Calculations on a neutral N vacancy in NaTaN2 in R-3m (28-atom cell, from the pure elements) with GGA-PBEsol yield a defect formation enthalpy ΔH_f of 3.06 eV.
Calculations on a neutral O interstitial (Oᵢ) in HgBa₂CuO₄ in P4/mmm, no. 123 (32-atom host supercell, chemical potentials taken from the elemental phases) with GGA-PBE (remark: doubtful: it includes the strain energy of another functional's geometry) yield a defect formation enthalpy ΔH_f of -0.55 eV.
Calculations on neutral Ta on the Mo site (Ta_Mo) in TaMoN₂ in P6₃/mmc, no. 194 (32-atom host supercell, chemical potentials taken from the elemental phases) with PET-OMat-S (machine-learned potential) yield a defect formation enthalpy ΔH_f of -1.26 eV.
Calculations on a neutral Cd monovacancy (V_Cd) in ZnCdTe₂ in I4̄2d, no. 122 (32-atom host supercell, chemical potentials taken from the elemental phases) with MACE-MPA-0 (machine-learned potential) yield a defect formation enthalpy ΔH_f of 1.48 eV.
With GGA-PBEsol, we obtain for neutral Si on the C site (Si_C) (site 1 of 2) in GeSi₉C₂ in Pm, no. 6 (24-atom host supercell, chemical potentials taken from the elemental phases) a defect formation enthalpy ΔH_f of 0.25 eV.
Calculations on neutral Cu in an interstitial position (Cuᵢ) in Al₅InGa₂P₆As₂ in P1, no. 1 (32-atom host supercell, chemical potentials taken from the elemental phases) with r²SCAN yield a defect formation enthalpy ΔH_f of 2.07 eV.
Calculations on a neutral S monovacancy (V_S) (next to 1 Ta and 2 Zr) in TaZrS₄ in P2/m, no. 10 (24-atom host supercell, chemical potentials taken from the elemental phases) with PBE+D3(BJ) yield a defect formation enthalpy ΔH_f of 3.51 eV.
With GGA-PBEsol, we obtain for a neutral Fe monovacancy (V_Fe) in iron palladium (FePd) in P6₃/mmc, no. 194 (36-site supercell, μ_Fe at the Fe-rich limit) a defect formation enthalpy ΔH_f of 1.34 eV.
Calculations on a neutral Lu vacancy in LuScNi2Sb2 in R3m (24-atom cell, from the pure elements) with GGA-PBEsol yield a defect formation enthalpy ΔH_f of 3.90 eV.
Calculations on a neutral N monovacancy (V_N) (next to 3 Cr and 3 W) in W₂MoCrN₄ in Cm, no. 8 (24-atom host supercell, chemical potentials taken from the elemental phases) with RPBE (remark: doubtful: it includes the strain energy of another functional's geometry) yield a defect formation enthalpy ΔH_f of 0.17 eV.
Calculations on a neutral Ba monovacancy (V_Ba) in orthorhombic barium chloride (24-site supercell, μ_Cl at the Cl-rich limit) with GGA-PBEsol yield a defect formation enthalpy ΔH_f of 0.89 eV.
Calculations on a neutral Pt vacancy in PtHg2GaPb2 in R-3m (24-atom cell, from the pure elements) with GGA-PBE yield a defect formation enthalpy ΔH_f of 0.89 eV.